DFT results

clean (111) surface of platinum, one impact of a neutral 4 eV Xe atom, target at 0 K, bombarded at 45° to the normal, line of incidence 1.61 and 1.20 Å from two Pt atoms in the top surface plane, when the incident particle experiences the largest force
functional: RPBE on r2SCAN geometries
remark: not checked against measurements; one trajectory, not a mean
potential energy V (zero for the slab at rest with the projectile far away): 1.87 eV

clean (100) surface of tungsten, one impact of a neutral 15 eV He atom, incident along the normal, on a line that passes 1.81 Å from W at the top and 1.89 Å from W at the top, slab at 0 K, at the moment of the greatest force on the projectile
functional: PBEsol on r2SCAN geometries
remark: not checked against measurements; one trajectory, not a mean
potential energy V (zero for the slab at rest with the projectile far away): 11.38 eV

non-crystalline SiO₂ having 1.4 free OH groups per nm² of surface, one impact of a neutral 15 eV Ar atom, incident along the normal, aimed at a point 0.1 Å from the middle of the widest gap between the top atoms, on a line that passes 0.78 Å from O 3.4 Å below the top and 1.48 Å from Si 3.7 Å below the top, slab at 0 K, at the moment of the greatest force on the projectile
functional: PBEsol on r2SCAN geometries
remark: not checked against measurements; one trajectory, not a mean; a learned potential made the glass
potential energy V (zero for the slab at rest with the projectile far away): 4.97 eV

fluorinated m-HfO₂(1̄11) slab with F coverage of 18.3 nm⁻², one impact of a neutral 25 eV H atom, incident along the normal, on a line that passes 1.14 Å from F 1.0 Å above the top and 1.30 Å from Hf 0.5 Å below the top, slab at 0 K, at the moment of the greatest force on the projectile
functional: RPBE on r2SCAN geometries
remark: not checked against measurements; one trajectory, not a mean
potential energy V (zero for the slab at rest with the projectile far away): 14.80 eV

initially clean buckled-dimer Si(100)-p(2×2) with 10.2 Cl atoms added per nm², one impact of a neutral 25 eV Ar atom, incident along the normal, aimed at a point 0.1 Å from the middle of the widest gap between the top atoms, on a line that passes 0.29 Å from Cl 1.1 Å below the top and 0.60 Å from Si 3.0 Å below the top, slab at 0 K, at the moment of the greatest force on the projectile
functional: r2SCAN meta-GGA
remark: not checked against measurements; one trajectory, not a mean
potential energy V (zero for the slab at rest with the projectile far away): 13.20 eV

clean (110) surface of molybdenum, one impact of a neutral 5 eV Cl atom, normal incidence, aimed 0.1 Å from the topmost Mo atom, impact parameters 0.10 Å to top-layer Mo and 1.47 Å to Mo lying 2.1 Å below the top, slab temperature 0 K, at maximum force on the projectile
functional: r2SCAN+rVV10 on r2SCAN geometries
remark: not checked against measurements; one trajectory, not a mean
potential energy V (zero for the slab at rest with the projectile far away): 3.29 eV

graphite(0001) slab, one impact of a neutral 14 eV Ar atom, target at 0 K, bombarded at 45° to the normal, line of incidence 1.42 and 0.43 Å from two C atoms in the top surface plane, when the incident particle experiences the largest force
functional: r2SCAN meta-GGA
remark: not checked against measurements; one trajectory, not a mean
potential energy V (zero for the slab at rest with the projectile far away): 4.31 eV

monolayer of MoS2, one impact of a neutral 25 eV Xe atom, incident along the normal, on a line that passes 1.44 Å from S at the top and 1.89 Å from S at the top, slab at 0 K, at the moment of the greatest force on the projectile
functional: r2SCAN+rVV10 on r2SCAN geometries
remark: not checked against measurements; one trajectory, not a mean
potential energy V (zero for the slab at rest with the projectile far away): 9.84 eV

clean (111) surface of copper, one impact of a neutral 25 eV H atom, normal incidence, aimed 0.1 Å from the topmost Cu atom, impact parameters 0.10 Å to top-layer Cu and 1.36 Å to Cu lying 2.1 Å below the top, slab temperature 0 K, at maximum force on the projectile
functional: RPBE on r2SCAN geometries
remark: not checked against measurements; the pseudopotentials make the closest collision's repulsion too high; one trajectory, not a mean; leaves out the loss to the electrons, which may be larger
potential energy V (zero for the slab at rest with the projectile far away): 24.82 eV

structurally reorganized variant of NH₂- and NH-bearing amorphous Si₃N₄, one impact of a neutral 25 eV Ar atom, incident along the normal, aimed at a point 0.1 Å from the highest Si atom, on a line that passes 0.60 Å from H 0.7 Å above the top and 0.66 Å from N at the top, slab at 0 K, at the moment of the greatest force on the projectile
functional: RPBE on r2SCAN geometries
remark: not checked against measurements; one trajectory, not a mean; a learned potential made the glass
potential energy V (zero for the slab at rest with the projectile far away): 7.90 eV

pristine (100)-oriented Si₀.₅Ge₀.₅ surface with p(2×2)-ordered asymmetric dimers, one impact of a neutral 50 eV Ar atom, incident at 75° from the normal, on a line that passes 1.98 Å from Ge at the top and 1.95 Å from Si 0.9 Å below the top, slab at 0 K, at the moment of the greatest force on the projectile
functional: r2SCAN+rVV10 on r2SCAN geometries
remark: not checked against measurements; one trajectory, not a mean
potential energy V (zero for the slab at rest with the projectile far away): 3.93 eV